DFT results

crystal & case & functional & remark & standard-state Gibbs free energy change (25 °C) [kJ mol⁻¹] \\
\hline
aqueous conversion of [HfF3(H2O)5]⁺ (dodecahedral, singlet) to [HfF3(H2O)3]⁺ (octahedral, singlet) & balanced by liquid water & r2SCAN-D4/SMD//B3LYP-D4 with no outer waters & not checked against measurements; a structure keeps a stray imaginary mode & 3.7 \\
aqueous conversion of [TiOCl(H2O)4]⁺ (distorted octahedral, singlet) to [TiCl(OH)2(H2O)3]⁺ (octahedral, singlet) & balanced by liquid water & ωB97M-V/SMD//B3LYP-D4 with no outer waters & not checked against measurements & 4.0 \\
the aqueous conversion of [In(OH)2(H2O)4]⁺ (octahedral, singlet) to [In(OH)2(H2O)3]⁺ (trigonal bipyramidal, singlet) & balanced by liquid water & PBE0-D3(BJ)/SMD//B3LYP-D4 with no outer waters & not checked against measurements & 8.1 \\
aqueous conversion of [Hf(OH)2(H2O)6]²⁺ (dodecahedral, singlet) to [Hf(OH)2(H2O)5]²⁺ (pentagonal bipyramidal, singlet) & balanced by liquid water & r2SCAN-D4/SMD//B3LYP-D4 with no outer waters & not checked against measurements & -9.5 \\
aqueous conversion of [Zn(C3H4N2)(H2O)5]²⁺ (octahedral, singlet, ligand bound by 1 ring N, protonated at ring N) to [Zn(C3H4N2)(H2O)4]²⁺ (trigonal bipyramidal, singlet, ligand bound by 1 ring N, protonated at ring N) & balanced by liquid water; ligand, in any protonation state: imidazole & PBE0-D3(BJ)/SMD//B3LYP-D4 with no outer waters & not checked against measurements & -2.7 \\
aqueous conversion of [TiO(C2H4O2)(H2O)4]²⁺ (distorted octahedral, singlet, ligand bound by 1 carboxyl O, protonated at carboxyl O) to [Ti(C2H4O2)(OH)2(H2O)3]²⁺ (octahedral, singlet, ligand bound by 1 carboxyl O, protonated at carboxyl O) & balanced by liquid water; ligand, in any protonation state: acetate & PBE0-D3(BJ)/SMD//B3LYP-D4 with no outer waters & not checked against measurements & 5.4 \\
the aqueous conversion of [Bi(H2PO4)(H2O)7]²⁺ (square antiprismatic, singlet, ligand bound by 1 phosphoryl O, protonated at phosphoryl O ×2) to [Bi(H2PO4)(H2O)6]²⁺ (capped trigonal prismatic, singlet, ligand bound by 1 phosphoryl O, protonated at phosphoryl O ×2) & balanced by liquid water; ligand, in any protonation state: phosphate & ωB97M-V/SMD//B3LYP-D4 with no outer waters & not checked against measurements & -0.2 \\
aqueous conversion of [In(NO3)(OH)(H2O)4]⁺ (octahedral, singlet, ligand bound by 1 O) to [In(NO3)(OH)(H2O)5]⁺ (pentagonal bipyramidal, singlet, ligand bound by 1 O) & balanced by liquid water; ligand, in any protonation state: nitrate & LC-ωPBE-D3(BJ)/SMD//B3LYP-D4 with no outer waters & not checked against measurements & 27.4 \\
aqueous conversion of [Ni(C3H4N2)(OH)(H2O)4]⁺ (octahedral, triplet, ligand bound by 1 ring N, protonated at ring N) to [Ni(C3H3N2)(H2O)5]⁺ (octahedral, triplet, ligand bound by 1 ring N) & balanced by liquid water; ligand, in any protonation state: pyrazole & ωB97M-V/SMD//B3LYP-D4 with 12 explicit outer waters and a learned potential's vibrations & not checked against measurements; unsure by about 10 kJ/mol & 23.0 \\
aqueous conversion of [MoCl2(OH)3(H2O)]⁻ (distorted octahedral, triplet) to [MoOCl2(OH)(H2O)]⁻ (trigonal bipyramidal, singlet) & balanced by liquid water & ωB97M-V/SMD//B3LYP-D4 with no outer waters & not checked against measurements & 18.3 \\
the aqueous conversion of [SnF(OH)(H2O)2] (seesaw, singlet) to [SnF(OH)(H2O)] (trigonal pyramidal, singlet) & balanced by liquid water & ωB97M-V/SMD//B3LYP-D4 with no outer waters & not checked against measurements & -7.0 \\
aqueous conversion of [Cu(C3H3NS)(H2O)5]²⁺ (octahedral, doublet, ligand bound by 1 ring N) to [Cu(C3H3NS)(H2O)3]²⁺ (square planar, doublet, ligand bound by 1 ring N) & balanced by liquid water; ligand, in any protonation state: thiazole & PBE0-D3(BJ)/SMD//B3LYP-D4 with no outer waters & not checked against measurements & 21.5 \\
aqueous conversion of [Ti(C2H4NO2)(OH)3(H2O)] (distorted octahedral, singlet, ligand bound by 1 O on N and 1 carbonyl O, protonated at amide N) to [Ti(C2H4NO2)(OH)3] (trigonal bipyramidal, singlet, ligand bound by 1 O on N and 1 carbonyl O, protonated at amide N) & balanced by liquid water; ligand, in any protonation state: acetohydroxamate & PBE0-D3(BJ)/SMD//B3LYP-D4 with no outer waters & not checked against measurements & -6.6 \\
aqueous conversion of [TiO(C7H3NO4)(H2O)3] (pentagonal bipyramidal, singlet, ligand bound by 2 carboxyl O and 1 ring N) to [Ti(C7H3NO4)(OH)2] (trigonal bipyramidal, singlet, ligand bound by 2 carboxyl O and 1 ring N) & balanced by liquid water; ligand, in any protonation state: dipicolinate & PBE0-D3(BJ)/SMD//B3LYP-D4 with no outer waters & not checked against measurements & -8.9 \\
the aqueous conversion of C2H8O7P2 (singlet, closed by a hydrogen bond from an acidic OH to another of its oxygens, protonated at alcohol O and phosphoryl O ×4) to C2H8O7P2 (singlet, protonated at alcohol O and phosphoryl O ×4) & ligand, in any protonation state: 1-hydroxyethane-1,1-diphosphonate & PBE0-D3(BJ)/SMD//B3LYP-D4 with no outer waters & not checked against measurements & 8.3 \\
aqueous conversion of [Co(C3H4N2)(OH)(H2O)4]⁺ (octahedral, quartet, ligand bound by 1 ring N, protonated at ring N) to [Co(C3H3N2)(H2O)5]⁺ (octahedral, quartet, ligand bound by 1 ring N) & balanced by liquid water; ligand, in any protonation state: pyrazole & PBE0-D3(BJ)/SMD//B3LYP-D4 with no outer waters & not checked against measurements & 5.2 \\
aqueous conversion of [Bi(C2H3O2)(H2O)6]²⁺ (dodecahedral, singlet, ligand bound by 2 carboxyl O) to [Bi(C2H3O2)(H2O)5]²⁺ (capped trigonal prismatic, singlet, ligand bound by 2 carboxyl O) & balanced by liquid water; ligand, in any protonation state: acetate & ωB97M-V/SMD//B3LYP-D4 with no outer waters & not checked against measurements & 0.6 \\
the aqueous conversion of [Ni(NO3)(H2O)5]⁺ (octahedral, triplet, ligand bound by 1 O) to [Ni(NO3)(H2O)4]⁺ (octahedral, triplet, ligand bound by 2 O) & balanced by liquid water; ligand, in any protonation state: nitrate & PBE0-D3(BJ)/SMD//B3LYP-D4 with no outer waters & not checked against measurements & 9.5 \\
aqueous conversion of [CrF(H2O)5]⁺ (octahedral, quintet) to [CrF(H2O)4]⁺ (square pyramidal, quintet) & balanced by liquid water & ωB97M-V/SMD//B3LYP-D4 with no outer waters & not checked against measurements & -3.2 \\
change from octahedral [GeF$_{3}$(OH)(H$_{2}$O)$_{2}$] (S = 0) to trigonal bipyramidal [GeF$_{3}$(OH)(H$_{2}$O)] (S = 0) in aqueous medium & balanced by liquid water & ωB97M-V/SMD//B3LYP-D4 with no outer waters & not checked against measurements & 3.8 \\
aqueous conversion of [In(C4H13N3)(H2O)3]³⁺ (distorted octahedral, singlet, ligand bound by 3 amine N) to [In(C4H14N3)(OH)(H2O)3]³⁺ (octahedral, singlet, ligand bound by 2 amine N, protonated at amine N) & balanced by liquid water; ligand, in any protonation state: diethylenetriamine & LC-ωPBE-D3(BJ)/SMD//B3LYP-D4 with no outer waters & not checked against measurements & 8.4 \\
aqueous conversion of [TaOCl(OH)3(H2O)]⁻ (distorted octahedral, singlet) to [TaOCl(OH)3]⁻ (square pyramidal, singlet) & balanced by liquid water & LC-ωPBE-D3(BJ)/SMD//B3LYP-D4 with no outer waters & not checked against measurements & -0.7 \\
aqueous conversion of [Cd(C3H4N2)(H2O)5]²⁺ (octahedral, singlet, ligand bound by 1 ring N, protonated at ring N) to [Cd(C3H4N2)(H2O)4]²⁺ (trigonal bipyramidal, singlet, ligand bound by 1 ring N, protonated at ring N) & balanced by liquid water; ligand, in any protonation state: imidazole & LC-ωPBE-D3(BJ)/SMD//B3LYP-D4 with no outer waters & not checked against measurements & 7.6 \\
aqueous conversion of [Cu(C6H4NO2)(H2O)] (distorted T-shaped, singlet, ligand bound by 1 carboxyl O and 1 ring N) to [Cu(C6H4NO2)(H2O)3] (tetrahedral, singlet, ligand bound by 1 ring N) & balanced by liquid water; ligand, in any protonation state: picolinate & PBE0-D3(BJ)/SMD//B3LYP-D4 with no outer waters & not checked against measurements; a structure keeps a stray imaginary mode & 33.0 \\
aqueous conversion of [Ge(C2H4NO2)(OH)3(H2O)] (distorted octahedral, singlet, ligand bound by 1 amine N and 1 carboxyl O) to [Ge(C2H4NO2)(OH)3] (trigonal bipyramidal, singlet, ligand bound by 1 amine N and 1 carboxyl O) & balanced by liquid water; ligand, in any protonation state: glycinate & r2SCAN-D4/SMD//B3LYP-D4 with no outer waters & not checked against measurements & -11.0 \\
aqueous conversion of [Ru(CH3N5)2(OH)2(H2O)2]⁺ (octahedral, doublet, ligand bound by 2 ring N, protonated at ring N ×2) to [Ru(CH2N5)(CH3N5)(OH)(H2O)3]⁺ (octahedral, doublet, ligand bound by 2 ring N, protonated at ring N) & balanced by liquid water; ligand, in any protonation state: 5-aminotetrazolate & ωB97M-V/SMD//B3LYP-D4 with no outer waters & not checked against measurements & 13.1 \\
aqueous conversion of [Ta(SO3)(OH)3(H2O)] (distorted octahedral, singlet, ligand bound by 2 O) to [Ta(SO3)(OH)3(H2O)2] (octahedral, singlet, ligand bound by 1 O) & balanced by liquid water; ligand, in any protonation state: sulfite & LC-ωPBE-D3(BJ)/SMD//B3LYP-D4 with no outer waters & not checked against measurements & 23.5 \\
the aqueous conversion of [Bi(C6H5O7)(H2O)4] (distorted capped trigonal prismatic, singlet, ligand bound by 1 alcohol O and 2 carboxyl O, protonated at carboxyl O) to [Bi(C6H5O7)(H2O)3] (octahedral, singlet, ligand bound by 1 alcohol O and 2 carboxyl O, protonated at carboxyl O) & balanced by liquid water; ligand, in any protonation state: citrate & ωB97M-V/SMD//B3LYP-D4 with no outer waters & not checked against measurements & -5.1 \\
the aqueous conversion of [Sr(C3H2O4)(H2O)6] (square antiprismatic, singlet, ligand bound by 2 carboxyl O) to [Sr(C3H2O4)(H2O)7] (square antiprismatic, singlet, ligand bound by 1 carboxyl O) & balanced by liquid water; ligand, in any protonation state: malonate & ωB97M-V/SMD//B3LYP-D4 with no outer waters & not checked against measurements & 4.5 \\
octahedral-to-trigonal-bipyramidal coordination change from singlet [Zn(NH$_{3}$)(OH)(H$_{2}$O)$_{4}$]⁺ to singlet [Zn(NH$_{3}$)(OH)(H$_{2}$O)$_{3}$]⁺ in water & balanced by liquid water & ωB97M-V/SMD//B3LYP-D4 with 12 explicit outer waters and a learned potential's vibrations & not checked against measurements; unsure by about 10 kJ/mol & 1.0 \\
aqueous conversion of [Zr(C5H7O2)(OH)(H2O)4]²⁺ (pentagonal bipyramidal, singlet, ligand bound by 2 carbonyl O) to [Zr(C5H7O2)(OH)(H2O)5]²⁺ (dodecahedral, singlet, ligand bound by 2 carbonyl O) & balanced by liquid water; ligand, in any protonation state: acetylacetonate & PBE0-D3(BJ)/SMD//B3LYP-D4 with no outer waters & not checked against measurements & 15.8 \\
aqueous conversion of [Ru(C5H10NO2S)(H2O)3]²⁺ (octahedral, doublet, ligand bound by 1 amine N, 1 carboxyl O and 1 thioether S) to [Ru(C5H11NO2S)(OH)(H2O)3]²⁺ (octahedral, doublet, ligand bound by 1 amine N and 1 thioether S, protonated at carboxyl O) & balanced by liquid water; ligand, in any protonation state: L-methioninate & LC-ωPBE-D3(BJ)/SMD//B3LYP-D4 with no outer waters & not checked against measurements & 36.2 \\